Relaxed structures from a DFT study of Ir on Ge's site in Ge4Se3S (P-1)

They can include metastable forms and reference structures, such as a clean host or a free molecule. Learned potentials proposed many of the starting structures, and made any amorphous part.

A periodic cell (Ge31IrS8Se24, charge +1), relaxed in HSE06 with forces of up to 0.20 eV/Å left:
64
Lattice="-11.7588 0.0165 -0.0215 3.5389 -2.9523 -10.8487 -3.7098 -11.5476 0.0072" pbc="T T T"
Ge -3.488 -10.531 -9.459
Ge -6.947 -7.614 -9.515
Ge -11.792 -13.429 -9.449
Ge -5.792 -13.437 -9.395
Ge -9.345 -10.606 -9.368
Ge -1.039 -7.792 -9.375
Ge -4.455 -4.784 -9.34
Ge 1.402 -4.822 -9.318
Se -5.986 -10.909 -9.183
Se -9.453 -8.061 -9.205
Se -3.564 -8.017 -9.167
Se -8.29 -13.808 -9.082
Se -1.087 -5.252 -9.086
Se -6.986 -5.089 -9.141
Se -2.434 -13.837 -8.857
Se -0.107 -10.993 -8.888
S -8.849 -10.89 -7.028
S -3.134 -10.855 -7.021
Se -6.529 -7.965 -7.02
S -9.922 -5.282 -7.022
S -4.002 -5.141 -6.998
Se -7.546 -2.3 -6.957
Se -1.582 -2.216 -6.861
Se -0.622 -8.233 -6.825
Ge -6.479 -10.491 -6.696
Ge -9.826 -7.699 -6.687
Ge -4.005 -7.544 -6.674
Ge -8.722 -13.282 -6.57
Ge -7.557 -4.893 -6.616
Ge -1.61 -4.79 -6.622
Ge -2.86 -13.129 -6.457
Ge -0.85 -10.723 -6.499
Ir -12.482 -12.826 -5.047
Ge -10.236 -9.726 -4.175
Ge -7.911 -6.914 -4.156
Ge -11.237 -3.959 -4.238
Se -10.211 -12.307 -4.101
Ge -2.085 -6.817 -4.113
Ge -5.44 -3.941 -4.095
S -8.854 -3.495 -4.122
Ge -3.243 -1.11 -4.092
Ge -4.511 -9.615 -4.049
Se -4.487 -12.182 -3.891
Se -11.289 -6.475 -3.875
S -7.874 -9.32 -3.794
S -2.106 -9.206 -3.849
Se -5.398 -6.494 -3.817
S -3.08 -3.514 -3.75
Se -13.13 -12.243 -2.646
Se -11.785 -3.557 -1.768
Ge -13.299 -9.904 -1.683
Se -10.796 -9.375 -1.72
Se -8.412 -6.324 -1.711
Ge -8.543 -3.748 -1.672
Se -6.004 -3.545 -1.659
Se -4.953 -9.339 -1.551
Se -2.495 -6.419 -1.612
Ge 0.056 -1.035 -1.59
Se -3.75 -0.623 -1.643
Ge -6.276 -1.025 -1.526
Ge -7.502 -9.641 -1.424
Ge -10.887 -6.813 -1.393
Ge -2.563 -3.876 -1.41
Ge -5.006 -6.793 -1.325

A periodic cell (Ge31IrS8Se24, charge -1), relaxed in HSE06 with forces of up to 0.11 eV/Å left:
64
Lattice="-11.7588 0.0165 -0.0215 3.5389 -2.9523 -10.8487 -3.7098 -11.5476 0.0072" pbc="T T T"
Ge -5.962 -13.492 -9.517
Ge -6.992 -7.663 -9.504
Ge -11.917 -13.484 -9.42
Ge -4.608 -4.837 -9.424
Ge 1.32 -4.76 -9.356
Se -8.512 -13.85 -9.283
Se -5.96 -10.93 -9.253
Ge -9.366 -10.674 -9.349
Ge -3.422 -10.636 -9.339
Ge -1.042 -7.779 -9.345
Se -9.47 -8.127 -9.196
Se -3.553 -8.073 -9.199
Se -7.117 -5.145 -9.161
Se -1.175 -5.238 -9.12
Se -2.559 -13.848 -8.906
Se -0.121 -11.027 -8.854
S -4.163 -5.178 -7.082
Se -2.001 -2.188 -7.061
S -8.769 -11.022 -7.05
Se -6.519 -8.035 -7.025
S -9.999 -5.281 -7.024
S -3.138 -10.829 -6.942
Se -7.564 -2.307 -6.939
Ge -6.409 -10.59 -6.767
Se -0.612 -8.243 -6.808
Ge -4.854 -1.896 -6.757
Ge -9.853 -7.679 -6.68
Ge -4.021 -7.575 -6.737
Ge -1.816 -4.642 -6.699
Ge -7.644 -4.861 -6.62
Ge -0.871 -10.788 -6.451
Ge 0.89 -1.66 -6.054
Ir -12.399 -12.793 -5
Ge -2.053 -6.801 -4.159
Ge -11.264 -3.951 -4.243
Ge -7.024 -12.577 -4.08
Ge -10.073 -9.799 -4.15
Ge -4.434 -9.599 -4.088
Ge -7.878 -6.91 -4.146
Ge -5.494 -3.88 -4.094
S -8.872 -3.484 -4.096
Se -9.953 -12.283 -3.904
Se -4.436 -12.148 -3.894
Se -11.269 -6.458 -3.872
S -2.036 -9.181 -3.847
Se -5.39 -6.441 -3.818
S -3.132 -3.448 -3.777
S -7.745 -9.292 -3.722
Se -13.018 -12.201 -2.613
Se -11.805 -3.501 -1.765
Ge -13.232 -9.867 -1.663
Se -10.733 -9.338 -1.718
Se -8.396 -6.289 -1.71
Ge -8.543 -3.707 -1.67
Se -4.84 -9.288 -1.574
Se -2.482 -6.36 -1.646
Se -5.996 -3.526 -1.635
Ge 0.121 -0.977 -1.6
Se -3.523 -0.612 -1.571
Ge -10.856 -6.798 -1.385
Ge -2.583 -3.817 -1.439
Ge -6.072 -0.98 -1.406
Ge -7.353 -9.636 -1.342
Ge -4.973 -6.752 -1.336

A periodic cell (Ge31IrS8Se24, charge -2, net moment 1 μB), relaxed in HSE06:
64
Lattice="-11.7588 0.0165 -0.0215 3.5389 -2.9523 -10.8487 -3.7098 -11.5476 0.0072" pbc="T T T"
Ge -5.938 -13.469 -9.515
Ge -6.993 -7.676 -9.496
Ge -11.9 -13.374 -9.39
Ge -1.039 -7.622 -9.38
Ge -4.577 -4.84 -9.437
Ge 1.311 -4.647 -9.42
Se -8.499 -13.856 -9.31
Se -5.902 -10.909 -9.262
Ge -9.41 -10.649 -9.338
Ge -3.335 -10.633 -9.25
Se -9.474 -8.098 -9.186
Se -3.542 -8.052 -9.223
Se -7.092 -5.145 -9.203
Se -1.205 -5.063 -9.239
Se -2.563 -13.752 -8.966
Se -0.108 -10.956 -8.759
S -8.722 -11.032 -7.053
S -9.99 -5.158 -7.074
S -4.126 -5.178 -7.094
Se -2.015 -2.165 -7.06
Se -6.493 -8.039 -7.029
S -3.119 -10.811 -6.862
Se -0.686 -7.894 -6.915
Se -7.567 -2.309 -6.921
Ge -6.362 -10.595 -6.786
Ge -3.985 -7.582 -6.769
Ge -1.768 -4.646 -6.77
Ge -4.814 -1.898 -6.78
Ge -9.978 -7.543 -6.701
Ge -7.636 -4.844 -6.682
Ge -12.591 -10.765 -6.188
Ge 0.911 -1.659 -6.025
Ir -8.697 -1.339 -4.944
Ge -10.086 -9.836 -4.187
Ge -2.045 -6.833 -4.204
Ge -11.225 -4.005 -4.23
Ge -7.045 -12.609 -4.093
Ge -4.442 -9.643 -4.137
Ge -7.917 -6.913 -4.136
Ge -5.522 -3.903 -4.102
S -8.867 -3.652 -3.997
Se -9.965 -12.324 -3.887
Se -4.445 -12.183 -3.888
S -2.034 -9.226 -3.876
Se -11.278 -6.514 -3.857
Se -5.421 -6.452 -3.813
S -3.158 -3.471 -3.778
S -7.767 -9.314 -3.74
Se -9.323 -0.721 -2.578
Se -11.824 -3.535 -1.759
Ge -13.242 -9.911 -1.672
Se -10.75 -9.388 -1.74
Se -8.397 -6.398 -1.66
Se -2.494 -6.389 -1.671
Se -4.842 -9.31 -1.607
Ge -8.555 -3.825 -1.609
Se -6.011 -3.561 -1.634
Ge 0.093 -1.015 -1.582
Se -3.533 -0.63 -1.587
Ge -7.352 -9.653 -1.353
Ge -10.868 -6.861 -1.362
Ge -2.599 -3.851 -1.438
Ge -6.082 -1.014 -1.383
Ge -4.978 -6.781 -1.331

A periodic cell (Ge31IrS8Se24, charge -3), relaxed in HSE06:
64
Lattice="-11.7588 0.0165 -0.0215 3.5389 -2.9523 -10.8487 -3.7098 -11.5476 0.0072" pbc="T T T"
Ge -5.948 -13.445 -9.525
Ge -6.999 -7.693 -9.486
Ge 1.297 -4.596 -9.458
Ge -11.881 -13.355 -9.424
Ge -9.411 -10.646 -9.375
Ge -1.058 -7.53 -9.418
Ge -4.57 -4.845 -9.438
Se -8.513 -13.861 -9.333
Se -5.89 -10.888 -9.267
Se -1.229 -4.962 -9.298
Ge -3.303 -10.63 -9.179
Se -9.48 -8.091 -9.191
Se -3.548 -8.034 -9.232
Se -7.083 -5.157 -9.222
Se -2.564 -13.708 -9.035
Se -0.083 -10.941 -8.857
S -8.714 -11.037 -7.069
S -4.109 -5.176 -7.096
S -9.982 -5.103 -7.102
Se -2.046 -2.14 -7.075
Se -6.489 -8.042 -7.024
Se -0.742 -7.706 -6.986
Se -7.595 -2.297 -6.93
S -3.086 -10.779 -6.822
Ge -6.347 -10.607 -6.797
Ge -3.975 -7.587 -6.776
Ge -1.746 -4.642 -6.802
Ge -4.816 -1.895 -6.797
Ge -10.052 -7.485 -6.722
Ge -7.633 -4.82 -6.708
Ge -2.797 -13.158 -6.033
Ge -12.468 -10.748 -6.004
Ir -8.728 -1.355 -4.947
Ge -10.058 -9.84 -4.187
Ge -2.052 -6.848 -4.191
Ge -11.165 -4.035 -4.236
Ge -7.077 -12.61 -4.099
Ge -4.454 -9.654 -4.147
Ge -7.929 -6.924 -4.094
Ge -5.543 -3.912 -4.098
Se -9.972 -12.341 -3.879
Se -4.464 -12.189 -3.891
S -2.044 -9.24 -3.857
Se -11.291 -6.555 -3.852
S -8.832 -3.79 -3.913
Se -5.433 -6.456 -3.786
S -3.177 -3.472 -3.782
S -7.729 -9.339 -3.718
Se -9.339 -0.756 -2.58
Se -11.831 -3.543 -1.772
Ge -13.251 -9.95 -1.655
Se -10.765 -9.417 -1.733
Se -2.488 -6.39 -1.666
Se -4.832 -9.315 -1.604
Se -8.381 -6.497 -1.603
Ge -8.554 -3.925 -1.56
Se -6.016 -3.58 -1.625
Ge 0.079 -1.026 -1.588
Se -3.536 -0.652 -1.587
Ge -2.601 -3.849 -1.444
Ge -6.089 -1.03 -1.374
Ge -7.335 -9.672 -1.326
Ge -10.872 -6.903 -1.348
Ge -4.965 -6.795 -1.293

A periodic cell (Ge31IrS8Se24, net moment 1 μB), relaxed in HSE06 with forces of up to 0.10 eV/Å left:
64
Lattice="-11.7588 0.0165 -0.0215 3.5389 -2.9523 -10.8487 -3.7098 -11.5476 0.0072" pbc="T T T"
Ge -6.968 -7.644 -9.514
Ge -11.878 -13.465 -9.414
Ge -5.886 -13.483 -9.443
Ge -9.357 -10.654 -9.378
Ge -3.448 -10.606 -9.388
Ge -1.04 -7.773 -9.361
Ge -4.554 -4.824 -9.399
Ge 1.342 -4.771 -9.321
Se -8.429 -13.839 -9.215
Se -5.97 -10.927 -9.23
Se -9.456 -8.108 -9.204
Se -3.553 -8.062 -9.179
Se -7.072 -5.122 -9.167
Se -1.149 -5.235 -9.094
Se -0.114 -11.018 -8.872
Se -2.508 -13.842 -8.784
S -8.8 -10.961 -7.06
S -4.116 -5.15 -7.05
S -3.122 -10.841 -6.968
Se -6.536 -8.018 -7.026
S -9.957 -5.29 -7.02
Se -1.848 -2.207 -6.961
Se -7.55 -2.312 -6.939
Se -0.624 -8.247 -6.822
Ge -6.435 -10.56 -6.744
Ge -9.849 -7.698 -6.694
Ge -4.031 -7.548 -6.713
Ge -1.749 -4.696 -6.652
Ge -4.933 -1.826 -6.709
Ge -7.596 -4.893 -6.629
Ge -0.84 -10.765 -6.466
Ge -2.844 -13.147 -6.191
Ir -12.398 -12.821 -5.003
Ge -11.237 -3.936 -4.264
Ge -10.147 -9.748 -4.166
Ge -6.969 -12.628 -4.092
Ge -4.464 -9.587 -4.076
Ge -7.891 -6.906 -4.15
Ge -2.076 -6.797 -4.128
Ge -5.467 -3.901 -4.092
S -8.856 -3.501 -4.097
Se -10.056 -12.263 -4.001
Se -4.449 -12.157 -3.918
Se -11.282 -6.438 -3.886
S -7.805 -9.299 -3.761
S -2.071 -9.185 -3.842
Se -5.389 -6.458 -3.813
S -3.102 -3.491 -3.76
Se -13.061 -12.21 -2.627
Se -11.791 -3.529 -1.792
Ge -13.264 -9.871 -1.664
Se -10.766 -9.341 -1.722
Se -8.403 -6.298 -1.71
Ge -8.537 -3.722 -1.657
Se -4.896 -9.319 -1.564
Se -2.488 -6.379 -1.621
Se -5.994 -3.531 -1.64
Ge 0.094 -1.009 -1.614
Se -3.62 -0.611 -1.612
Ge -6.16 -0.992 -1.473
Ge -7.426 -9.633 -1.391
Ge -10.874 -6.789 -1.397
Ge -2.565 -3.838 -1.416
Ge -4.989 -6.778 -1.323

A periodic cell (Ge31IrS8Se24, charge +3), relaxed in HSE06 with forces of up to 0.10 eV/Å left:
64
Lattice="-11.7588 0.0165 -0.0215 3.5389 -2.9523 -10.8487 -3.7098 -11.5476 0.0072" pbc="T T T"
Ge -11.803 -13.348 -9.594
Ge -5.851 -13.425 -9.504
Ge -9.353 -10.514 -9.486
Ge -3.468 -10.536 -9.479
Ge -6.949 -7.71 -9.539
Ge -1.104 -7.645 -9.517
Ge -4.41 -4.83 -9.362
Ge 1.323 -4.731 -9.416
Se -0.115 -10.867 -9.256
Se -9.476 -7.992 -9.261
Se -3.596 -7.998 -9.285
Se -8.326 -13.819 -9.153
Se -2.526 -13.774 -9.213
Se -5.963 -10.91 -9.2
Se -6.972 -5.172 -9.237
Se -1.161 -5.122 -9.207
S -8.914 -10.873 -7.118
S -3.015 -10.902 -7.124
S -9.972 -5.09 -7.129
Se -7.618 -2.176 -7.127
Se -6.527 -7.976 -7.032
Se -0.675 -8.008 -7.009
S -4.039 -5.168 -7.02
Se -1.651 -2.27 -6.962
Ge -0.627 -10.556 -6.769
Ge -3.993 -7.615 -6.756
Ge -9.906 -7.525 -6.76
Ge -7.595 -4.692 -6.777
Ge -2.851 -13.284 -6.726
Ge -8.859 -13.245 -6.737
Ge -6.527 -10.5 -6.725
Ge -1.653 -4.824 -6.693
Ge -2.867 -1.413 -4.445
Ge -5.422 -4.025 -4.253
Ge -1.84 -7.038 -4.243
Ge -7.941 -6.878 -4.235
Ge -4.216 -9.894 -4.096
Ge -10.401 -9.535 -4.107
Ge 0.341 -3.81 -4.068
Se -10.725 -12.092 -3.964
S -7.983 -9.273 -3.861
Se -5.428 -6.53 -3.853
Se -11.219 -6.39 -3.866
S -9.141 -3.073 -3.851
S -3.035 -3.704 -3.796
Ir -13.174 -12.277 -3.728
S -1.838 -9.9 -3.594
Se -3.985 -12.346 -3.519
Se -3.737 -0.665 -1.948
Se -6.074 -3.467 -1.775
Se -4.939 -9.42 -1.688
Se -2.436 -6.62 -1.735
Se -8.377 -6.282 -1.734
Ge -7.471 -9.722 -1.553
Se -10.702 -9.285 -1.561
Ge -8.563 -3.767 -1.588
Ge -6.165 -0.99 -1.636
Se -11.836 -3.669 -1.538
Ge -4.96 -6.903 -1.372
Ge -2.599 -4.094 -1.378
Se -9.336 -0.703 -1.398
Ge -10.837 -6.728 -1.33
Ge -13.168 -9.697 -1.175
Ge -11.807 -1.244 -0.85

A periodic cell (Ge31IrS8Se24, charge -1, net moment 2 μB), relaxed in HSE06:
64
Lattice="-11.7588 0.0165 -0.0215 3.5389 -2.9523 -10.8487 -3.7098 -11.5476 0.0072" pbc="T T T"
Ge -6.977 -7.667 -9.504
Ge -5.864 -13.478 -9.431
Ge -11.85 -13.365 -9.395
Ge -9.395 -10.622 -9.357
Ge -1.034 -7.646 -9.387
Ge -4.529 -4.825 -9.403
Ge 1.335 -4.668 -9.365
Ge -3.376 -10.595 -9.322
Se -8.416 -13.84 -9.237
Se -5.918 -10.919 -9.231
Se -9.467 -8.074 -9.192
Se -3.548 -8.041 -9.197
Se -7.054 -5.133 -9.2
Se -1.173 -5.087 -9.201
Se -2.495 -13.748 -8.815
Se -0.099 -10.952 -8.783
S -8.762 -10.984 -7.051
S -9.951 -5.186 -7.063
S -4.086 -5.164 -7.06
Se -6.511 -8.02 -7.028
Se -1.852 -2.198 -6.961
S -3.095 -10.825 -6.9
Se -0.679 -7.932 -6.915
Se -7.533 -2.315 -6.931
Ge -6.4 -10.567 -6.76
Ge -9.961 -7.582 -6.699
Ge -4.001 -7.562 -6.732
Ge -7.584 -4.881 -6.681
Ge -1.705 -4.705 -6.721
Ge -4.901 -1.843 -6.723
Ge -2.807 -13.116 -6.212
Ge -12.551 -10.716 -6.242
Ir -8.7 -1.344 -4.981
Ge -11.208 -3.991 -4.252
Ge -10.158 -9.8 -4.203
Ge -2.069 -6.821 -4.168
Ge -6.983 -12.644 -4.106
Ge -4.48 -9.627 -4.103
Ge -7.93 -6.905 -4.142
Ge -5.483 -3.924 -4.096
Se -10.08 -12.324 -3.986
S -8.85 -3.648 -4.017
Se -4.467 -12.186 -3.9
S -2.073 -9.22 -3.866
Se -11.292 -6.504 -3.868
S -7.82 -9.318 -3.783
Se -5.419 -6.474 -3.812
S -3.119 -3.501 -3.76
Se -9.37 -0.726 -2.609
Se -11.807 -3.555 -1.778
Ge -13.272 -9.922 -1.68
Se -10.778 -9.393 -1.748
Se -8.401 -6.408 -1.663
Se -4.906 -9.326 -1.586
Se -2.498 -6.408 -1.643
Ge -8.551 -3.835 -1.621
Se -6.009 -3.561 -1.643
Ge 0.072 -1.038 -1.593
Se -3.631 -0.627 -1.623
Ge -6.171 -1.021 -1.454
Ge -7.439 -9.646 -1.412
Ge -10.882 -6.857 -1.378
Ge -2.579 -3.868 -1.419
Ge -4.995 -6.788 -1.325

A periodic cell (Ge31IrS8Se24, charge +1), relaxed in DD-RSH-CAM with forces of up to 0.21 eV/Å left:
64
Lattice="-11.7588 0.0165 -0.0215 3.5389 -2.9523 -10.8487 -3.7098 -11.5476 0.0072" pbc="T T T"
Ge -11.793 -13.429 -9.464
Ge -3.487 -10.533 -9.465
Ge -6.948 -7.614 -9.527
Ge -5.797 -13.437 -9.41
Ge -9.342 -10.609 -9.376
Ge -1.041 -7.788 -9.391
Ge -4.452 -4.786 -9.344
Ge 1.404 -4.824 -9.326
Se -5.989 -10.907 -9.186
Se -9.455 -8.06 -9.206
Se -3.569 -8.016 -9.167
Se -8.296 -13.808 -9.083
Se -1.089 -5.247 -9.089
Se -6.987 -5.086 -9.145
Se -2.439 -13.84 -8.86
Se -0.107 -10.988 -8.896
S -8.853 -10.887 -7.027
S -3.134 -10.853 -7.019
Se -6.533 -7.962 -7.022
S -9.924 -5.28 -7.022
S -4.003 -5.138 -6.994
Se -7.553 -2.295 -6.96
Se -1.598 -2.214 -6.868
Se -0.626 -8.224 -6.832
Ge -6.483 -10.491 -6.688
Ge -9.829 -7.697 -6.678
Ge -4.005 -7.541 -6.664
Ge -8.73 -13.281 -6.559
Ge -7.558 -4.887 -6.606
Ge -1.611 -4.786 -6.614
Ge -2.872 -13.131 -6.451
Ge -0.848 -10.715 -6.497
Ir -12.481 -12.832 -5.037
Ge -10.234 -9.728 -4.18
Ge -7.91 -6.918 -4.167
Ge -11.23 -3.959 -4.246
Se -10.211 -12.312 -4.098
Ge -4.51 -9.615 -4.056
Ge -2.083 -6.822 -4.127
Ge -5.438 -3.941 -4.101
S -8.847 -3.498 -4.119
Ge -3.241 -1.111 -4.101
Se -4.479 -12.186 -3.892
S -2.102 -9.212 -3.851
Se -11.283 -6.476 -3.873
S -7.872 -9.323 -3.796
Se -5.393 -6.499 -3.817
S -3.077 -3.514 -3.753
Se -13.127 -12.242 -2.636
Se -11.783 -3.562 -1.765
Ge -13.3 -9.901 -1.674
Se -10.792 -9.378 -1.713
Se -8.408 -6.327 -1.71
Ge -8.543 -3.747 -1.663
Se -5.999 -3.548 -1.655
Se -2.492 -6.42 -1.614
Ge 0.058 -1.037 -1.58
Se -3.742 -0.624 -1.641
Se -4.949 -9.343 -1.546
Ge -6.272 -1.025 -1.515
Ge -7.503 -9.64 -1.418
Ge -10.885 -6.813 -1.379
Ge -2.565 -3.875 -1.404
Ge -5.006 -6.794 -1.314

A periodic cell (Ge31IrS8Se24, charge -1), relaxed in DD-RSH-CAM with forces of up to 0.12 eV/Å left:
64
Lattice="-11.7588 0.0165 -0.0215 3.5389 -2.9523 -10.8487 -3.7098 -11.5476 0.0072" pbc="T T T"
Ge -5.96 -13.488 -9.53
Ge -6.993 -7.663 -9.516
Ge -11.916 -13.481 -9.433
Ge -9.362 -10.677 -9.357
Ge -1.044 -7.778 -9.36
Ge -4.603 -4.841 -9.429
Ge 1.321 -4.764 -9.361
Se -8.512 -13.85 -9.284
Se -5.964 -10.926 -9.256
Ge -3.422 -10.639 -9.346
Se -9.473 -8.127 -9.198
Se -3.557 -8.073 -9.2
Se -7.117 -5.142 -9.164
Se -1.177 -5.235 -9.123
Se -2.563 -13.847 -8.909
Se -0.122 -11.021 -8.86
S -4.161 -5.175 -7.077
Se -1.998 -2.181 -7.063
S -8.771 -11.02 -7.048
Se -6.523 -8.031 -7.025
S -10.001 -5.279 -7.02
S -3.144 -10.83 -6.942
Se -7.569 -2.301 -6.943
Ge -6.41 -10.59 -6.758
Se -0.619 -8.234 -6.812
Ge -9.855 -7.678 -6.671
Ge -4.021 -7.573 -6.727
Ge -1.812 -4.641 -6.69
Ge -4.856 -1.893 -6.749
Ge -7.645 -4.855 -6.61
Ge -0.873 -10.778 -6.448
Ge 0.878 -1.661 -6.058
Ir -12.405 -12.801 -4.999
Ge -11.261 -3.953 -4.252
Ge -10.07 -9.8 -4.153
Ge -7.877 -6.912 -4.156
Ge -2.052 -6.806 -4.171
Ge -7.032 -12.577 -4.087
Ge -4.434 -9.599 -4.095
Ge -5.494 -3.879 -4.1
S -8.871 -3.49 -4.096
Se -9.949 -12.288 -3.895
Se -4.435 -12.152 -3.893
Se -11.265 -6.462 -3.87
S -2.033 -9.188 -3.85
Se -5.386 -6.444 -3.819
S -3.132 -3.448 -3.78
S -7.743 -9.295 -3.725
Se -13.018 -12.204 -2.611
Se -11.805 -3.505 -1.763
Ge -13.233 -9.869 -1.655
Se -10.73 -9.34 -1.712
Se -8.391 -6.29 -1.708
Ge -8.546 -3.705 -1.664
Se -4.836 -9.29 -1.57
Se -2.479 -6.36 -1.647
Se -5.993 -3.53 -1.63
Ge 0.12 -0.979 -1.589
Se -3.511 -0.614 -1.567
Ge -10.853 -6.797 -1.372
Ge -2.586 -3.814 -1.434
Ge -6.065 -0.981 -1.392
Ge -7.353 -9.635 -1.337
Ge -4.973 -6.751 -1.327

A periodic cell (Ge31IrS8Se24, charge -2, net moment 1 μB), relaxed in DD-RSH-CAM:
64
Lattice="-11.7588 0.0165 -0.0215 3.5389 -2.9523 -10.8487 -3.7098 -11.5476 0.0072" pbc="T T T"
Ge -5.937 -13.468 -9.527
Ge -6.995 -7.675 -9.508
Ge -11.899 -13.372 -9.402
Ge -1.043 -7.627 -9.393
Ge -4.572 -4.844 -9.441
Ge 1.313 -4.651 -9.427
Se -8.5 -13.856 -9.314
Se -5.904 -10.907 -9.265
Ge -9.406 -10.651 -9.345
Ge -3.334 -10.636 -9.258
Se -9.477 -8.098 -9.186
Se -3.549 -8.053 -9.225
Se -7.092 -5.142 -9.207
Se -1.206 -5.064 -9.241
Se -2.567 -13.752 -8.965
Se -0.108 -10.948 -8.764
S -8.723 -11.031 -7.051
S -9.992 -5.16 -7.07
S -4.124 -5.176 -7.088
Se -2.01 -2.161 -7.06
Se -6.498 -8.036 -7.03
S -3.122 -10.809 -6.862
Se -0.694 -7.898 -6.915
Se -7.57 -2.3 -6.926
Ge -6.363 -10.596 -6.778
Ge -3.986 -7.58 -6.759
Ge -1.765 -4.649 -6.76
Ge -4.814 -1.896 -6.772
Ge -9.979 -7.545 -6.69
Ge -7.636 -4.838 -6.673
Ge -12.59 -10.747 -6.188
Ge 0.901 -1.654 -6.027
Ir -8.699 -1.334 -4.948
Ge -10.083 -9.838 -4.192
Ge -2.045 -6.837 -4.215
Ge -11.222 -4.007 -4.239
Ge -7.053 -12.61 -4.101
Ge -4.442 -9.642 -4.144
Ge -7.917 -6.913 -4.145
Ge -5.523 -3.902 -4.108
S -8.867 -3.656 -3.997
Se -9.96 -12.327 -3.88
Se -4.445 -12.186 -3.888
S -2.032 -9.231 -3.879
Se -11.275 -6.519 -3.855
Se -5.418 -6.454 -3.813
S -3.158 -3.472 -3.781
S -7.764 -9.315 -3.744
Se -9.322 -0.72 -2.579
Se -11.824 -3.538 -1.757
Ge -13.244 -9.911 -1.662
Se -10.748 -9.39 -1.736
Se -8.392 -6.401 -1.657
Se -2.491 -6.39 -1.672
Se -4.839 -9.311 -1.603
Ge -8.558 -3.825 -1.604
Se -6.009 -3.564 -1.63
Ge 0.094 -1.016 -1.571
Se -3.522 -0.631 -1.583
Ge -2.603 -3.848 -1.433
Ge -6.077 -1.013 -1.369
Ge -7.353 -9.651 -1.348
Ge -10.866 -6.861 -1.348
Ge -4.977 -6.78 -1.322

A periodic cell (Ge31IrS8Se24, charge -3), relaxed in DD-RSH-CAM:
64
Lattice="-11.7588 0.0165 -0.0215 3.5389 -2.9523 -10.8487 -3.7098 -11.5476 0.0072" pbc="T T T"
Ge -5.949 -13.446 -9.537
Ge -7 -7.693 -9.497
Ge 1.299 -4.601 -9.466
Ge -11.881 -13.353 -9.434
Ge -9.407 -10.647 -9.379
Ge -1.061 -7.534 -9.43
Ge -4.565 -4.85 -9.443
Se -8.516 -13.861 -9.338
Se -5.892 -10.887 -9.27
Se -1.23 -4.965 -9.3
Ge -3.302 -10.631 -9.19
Se -9.483 -8.09 -9.19
Se -3.554 -8.034 -9.232
Se -7.083 -5.154 -9.228
Se -2.568 -13.707 -9.033
Se -0.086 -10.933 -8.854
S -8.715 -11.036 -7.066
S -4.107 -5.176 -7.089
S -9.983 -5.104 -7.099
Se -2.042 -2.139 -7.076
Se -6.494 -8.04 -7.023
Se -0.748 -7.713 -6.986
Se -7.596 -2.288 -6.934
S -3.089 -10.778 -6.824
Ge -6.346 -10.609 -6.789
Ge -3.975 -7.586 -6.765
Ge -1.742 -4.648 -6.791
Ge -4.814 -1.895 -6.79
Ge -10.051 -7.485 -6.71
Ge -7.632 -4.815 -6.701
Ge -2.808 -13.153 -6.034
Ge -12.473 -10.736 -6.007
Ir -8.73 -1.346 -4.955
Ge -10.055 -9.84 -4.195
Ge -4.457 -9.653 -4.154
Ge -2.053 -6.852 -4.201
Ge -11.163 -4.037 -4.244
Ge -7.085 -12.61 -4.107
Ge -7.929 -6.924 -4.101
Ge -5.544 -3.911 -4.104
Se -9.968 -12.344 -3.872
Se -4.464 -12.192 -3.891
S -2.042 -9.245 -3.861
Se -11.289 -6.559 -3.852
S -8.831 -3.794 -3.911
Se -5.43 -6.458 -3.786
S -3.178 -3.471 -3.784
S -7.724 -9.34 -3.722
Se -9.337 -0.755 -2.585
Se -11.83 -3.546 -1.769
Se -10.763 -9.418 -1.732
Se -2.485 -6.391 -1.666
Ge -13.253 -9.95 -1.646
Se -4.828 -9.316 -1.599
Se -8.376 -6.501 -1.599
Ge -8.557 -3.925 -1.554
Se -6.014 -3.583 -1.621
Ge 0.081 -1.026 -1.579
Se -3.526 -0.654 -1.583
Ge -2.604 -3.846 -1.438
Ge -6.083 -1.029 -1.359
Ge -7.336 -9.67 -1.321
Ge -10.87 -6.902 -1.335
Ge -4.965 -6.794 -1.283

A periodic cell (Ge31IrS8Se24, net moment 1 μB), relaxed in DD-RSH-CAM:
64
Lattice="-11.7588 0.0165 -0.0215 3.5389 -2.9523 -10.8487 -3.7098 -11.5476 0.0072" pbc="T T T"
Ge -5.883 -13.484 -9.452
Ge -6.975 -7.648 -9.523
Ge -11.873 -13.464 -9.43
Ge -9.351 -10.648 -9.38
Ge -3.447 -10.603 -9.397
Ge -1.046 -7.779 -9.368
Ge -4.546 -4.819 -9.396
Ge 1.345 -4.776 -9.324
Se -8.426 -13.829 -9.208
Se -5.973 -10.929 -9.231
Se -9.468 -8.099 -9.209
Se -3.564 -8.056 -9.175
Se -7.069 -5.123 -9.163
Se -1.147 -5.238 -9.093
Se -0.112 -11.012 -8.877
Se -2.509 -13.841 -8.798
S -8.808 -10.963 -7.052
S -3.133 -10.848 -6.968
Se -6.532 -8.002 -7.026
S -9.958 -5.295 -7.017
S -4.112 -5.152 -7.042
Se -1.837 -2.195 -6.958
Se -7.553 -2.305 -6.945
Se -0.622 -8.228 -6.821
Ge -6.443 -10.552 -6.739
Ge -9.841 -7.702 -6.677
Ge -4.025 -7.55 -6.693
Ge -4.945 -1.828 -6.689
Ge -7.598 -4.885 -6.615
Ge -1.744 -4.694 -6.644
Ge -0.844 -10.745 -6.466
Ge -2.874 -13.156 -6.209
Ir -12.41 -12.825 -5.005
Ge -11.226 -3.945 -4.271
Ge -10.144 -9.76 -4.167
Ge -7.895 -6.908 -4.159
Ge -6.975 -12.621 -4.108
Ge -4.464 -9.591 -4.083
Ge -2.077 -6.797 -4.144
Ge -5.462 -3.906 -4.095
S -8.847 -3.502 -4.1
Se -10.059 -12.28 -3.999
Se -4.45 -12.165 -3.916
Se -11.281 -6.451 -3.886
S -7.804 -9.299 -3.763
S -2.067 -9.186 -3.846
Se -5.389 -6.471 -3.816
S -3.096 -3.484 -3.77
Se -13.062 -12.218 -2.622
Se -11.79 -3.527 -1.793
Ge -13.265 -9.877 -1.662
Se -10.763 -9.34 -1.718
Se -8.395 -6.307 -1.704
Ge -8.541 -3.726 -1.657
Se -4.893 -9.316 -1.561
Se -2.482 -6.385 -1.622
Se -5.993 -3.526 -1.639
Ge 0.093 -1.001 -1.603
Se -3.606 -0.617 -1.609
Ge -6.153 -0.984 -1.467
Ge -7.427 -9.636 -1.386
Ge -10.87 -6.786 -1.387
Ge -2.57 -3.839 -1.42
Ge -4.988 -6.771 -1.317
